Computed values

We ran r²SCAN+rVV10 on C₂₆H₂₄N₆O₈ (P1̄, no. 2) and found that its hull distance is 292 meV/atom, its E_coh is 5.01 eV atom⁻¹ and its calculated density is 1.64 g cm⁻³.

We ran DFT (r2SCAN) on AuHf₄S₈ (F4̄3m, no. 216) and found that its Au 5d electron count per atom (filled states) is 9.6, its mean energy of the filled gold 5d states measured from the Fermi level is -4.37 eV, its Hf 5d electron count per atom (filled states) is 2.6, its S 3p electron count per atom (filled states) is 4.6 and its mean energy of the filled sulfur 3p states measured from the Fermi level is -4.39 eV.